With PBEsol on r2SCAN+rVV10 geometries, we obtain for a free-standing rutile (P42/mnm) TiO2(110) slab with 6 cation layers ((2×1) slab cell, clean, 2 Gd-for-Ti substitution and 1 V_O per 38 Å² surface unit cell, dopants at the slab centre) (remark: not checked against measurements) a solution energy (taking up bixbyite Gd2O3 and giving off rutile TiO2) of 0.601 eV per Gd and a vacuum-level step change abs(ΔE_vac(doped) − ΔE_vac(undoped)) of 0.75 eV.
Calculations on an M-phase (P21/c) ZrO2 (111) film with 6 layers of metal ions and vacuum on both sides (gadolinium doping in the second cation plane, 2 Gd in place of Zr plus 1 O vacancy per 49 Å², bare surfaces) with LDA on r2SCAN+rVV10 geometries (remark: not checked against measurements) yield an energy to dissolve cubic bixbyite Gd2O3 in the host and precipitate monoclinic ZrO2 of 0.060 eV per Gd and a ΔE_vac(doped) − ΔE_vac(undoped) with ΔE_vac taken as dopant-side face minus far face of -0.66 eV.
With PBEsol on r2SCAN+rVV10 geometries, we obtain for a free-standing (001) film of 6 cation layers cut from monoclinic (P21/c) Hf0.5Zr0.5O2 (Hf and Zr in alternate planes, 2×1 cell, bare, doped with 2 Gd for Hf and 1 O vacancy per 53 Å² cell, dopants in the outermost cation layer at the face with the lower vacuum level before doping) (remark: not checked against measurements) an energy to dissolve cubic bixbyite Gd2O3 in the host and precipitate monoclinic HfO2 of -0.299 eV per Gd and a change in the vacuum-level step ΔE_vac due to doping (high-E_vac minus low-E_vac surface, labeled before doping) of 0.73 eV.
With PBEsol on r2SCAN+rVV10 geometries, we obtain for an M-phase (P21/c) HfO2 (-111) film with 6 layers of metal ions and vacuum on both sides (each face with 2 H2O taken up, 2 Gd-for-Hf substitution plus 1 O vacancy per 44 Å² cell, subsurface dopants in the second cation layer) (remark: not checked against measurements) an energy to dissolve cubic bixbyite Gd2O3 in the host and precipitate monoclinic HfO2 of 0.472 eV per Gd.